Computed values

β-Si3N4(0001) slab with 6.0 NH2 and 6.0 NH surface sites per nm², reaction N-H* + SiH2Cl2 → N-SiHCl2* + H2 (first ligand exchange), 1.50 nm² cell
functional: HSE06-D3(BJ)//r²SCAN+rVV10
remark: not checked against measurements
reactant adsorption energy (negative if bound): -0.66 eV

Ge-substituted wurtzite AlN (cation-site fraction 18.8%) with compensating cation vacancies (cation-site fraction 6.25%), stress-free, one quasi-random Al36Ge9N48 cell, single domain
functional: r²SCAN+rVV10
remark: not checked against measurements
piezoelectric constant e33: 1.47 C m⁻²
piezoelectric constant e31: -0.60 C m⁻²
piezoelectric constant e15: -0.31 C m⁻²
effective e31 of a clamped film: -1.01 C m⁻²